[SevenNet-0 (machine-learned potential)] ordered Ta0.75Nb0.25Pd (space group I4/mmm, tetragonal): atomic volume = 17 Å3/atom
[r²SCAN] TaAl2LiO6 (space group Pnnm, orthorhombic): atomic volume = 10 Å3/atom